Calculated properties

compound & space group & case & method & remark & result \\
\hline
Hf$_{7}$ScB$_{8}$C$_{4}$ & R3m, no. 160 & - & r²SCAN & - & K$_{0}$ 238 GPa \\
SnBi$_{2}$Te$_{4}$ & R$\bar{3}$m, no. 166 & temperature: 600, bands: hse06, carriers: holes, doping: 19 & perturbation theory (r2SCAN) & - & high-frequency dielectric constant used as input to AMSET 24.6 \\
In2TeO6 & P321 & (10-11) surface & r²SCAN & may be polar & surface formation energy 1.34 J m⁻² \\
BaSiN$_{2}$ & Cmce, no. 64 & - & r²SCAN & - & net spin moment 0.00 μB per atom \\